First-principles data

compound & case & theory & Hirshfeld charge on the reacting Mg atom in the transition state [e] \\
\hline
hydroxylated ZrO$_2$($\bar{1}$11) of the monoclinic phase, with 4.5 bridging OH groups per nm² & reaction O-H* + MgCp2 → O-Mg(C5H5)* + CpH (first ligand exchange), 1.33 nm² cell & r²SCAN+rVV10 & 0.42 \\